DFT results

According to HSE06 on r2SCAN geometries, a Zn atom (bonded to 4 O; to 5 O without the defect; 2.51 Å from the defect) at an O vacancy (charge 0; the missing O was bonded to 2 Ga and 3 Zn; nearest metals Zn at 1.7 Å, Ga at 1.7 Å, Ga at 2.3 Å, Zn at 2.4 Å and Zn at 2.5 Å) in low-density a-InGaZnO4 model with ρ = 5.53 g·cm⁻³ (remark: such values missed their lab check; a learned potential made the glass) has a C_Q (e²qQ/h) of ⁶⁷Zn of 15.8 MHz.

At the ωB97M-V//ωB97X-D3(BJ) level, the gas-phase dissociative electron attachment e⁻ + SiMe2F(NHSiMe3) → SiMeF(NHSiMe3)⁻ + CH3 (remark: not checked against measurements) shows a thermochemical reaction threshold ΔE(0 K) of 2.72 eV.

At the ωB97M-V//PBE0-D3(BJ) level, gaseous MoCl4(NMe2) shows a ground-spin-state multiplicity of 2.

According to LAK on r2SCAN geometries, an O atom (bonded to 1 In, 1 Ga and 1 Zn; 3.84 Å from the defect) at interstitial H (charge +1; as a hydroxyl; nearest metals Ga at 2.4 Å, In at 2.5 Å, Zn at 2.8 Å, Ga at 2.9 Å and In at 3.4 Å) in amorphous oxide with a metal composition of In:Ga:Zn = 2:2:1 (remark: such values missed their lab check; a learned potential made the glass) has a ¹⁷O quadrupole coupling constant (C_Q) of 4.31 MHz.

According to LAK + Boltzmann transport with a constant relaxation time, NaAlGe (sodium aluminum germanide) [P4/nmm] (r2SCAN structure) (remark: the same calculation in r2SCAN missed its lab check on Hall coefficients for a constant mean free path; so anisotropic that a polycrystal's value can lie far from the mean) has an ordinary Hall effect (OHE) coefficient in a weak a-axis magnetic field at 295 K (negative for electrons) of 120 ×10⁻¹⁰ m³/C, a low-field ordinary Hall coeff. (295 K, B ∥ c, n-type negative) of -42.9 ×10⁻¹⁰ m³/C and an ordinary ⟨RH⟩ (295 K, B → 0, orientation average) of 65.8 ×10⁻¹⁰ m³/C.

At the HSE level, a manganese substitutional on copper in cuprite (Cu2O) (remark: a further charge may be stable; this method missed its lab check) shows a maximum stable charge state of 1 e and a q_min (lowest stable charge state) of 0.00 e.

According to RPBE on rescaled rev-vdW-DF2 geometries, inward diffusion of C at the stepped Ir(211) surface (1.4 C atoms/nm², from its most stable site up to 2.15 Å deep to that 2.15 to 4.3 Å deep) has an overall energy barrier without zero-point correction of 2.53 eV.

At the r2SCAN+rVV10 level, wurtzite GaN with Be on 8.33% of the cation sites and Ge on 8.33% of the cation sites (stress-free, one quasi-random Ga40Be4Ge4N48 cell) shows an average effective coordination number of Ga of 4.0, a mean bond length around Ga of 1.939 angstrom, an average effective coordination number of Be of 4.0, a mean bond length around Be of 1.809 angstrom, an average effective coordination number of Ge of 4.0 and a mean bond length around Ge of 1.875 angstrom.